Calculated properties

an As dangling bond (backed by two Ga and one As) with added OH near the interface of Al2O3 on As-terminated GaAs(001) (depth 1.2 Å in GaAs from interface 2, between its lower As-terminated (001) face and Al<sub>2</sub>O<sub>3</sub>) was studied in HSE06 (remark: one site in one model; the site was built around H, so may be tight; a lower structure may be missing; the passivant also bonds to other atoms; not checked against measurements), where its binding energy (positive if bound) relative to a free OH radical (Fermi level at the VBM of GaAs) equals 3.34 eV.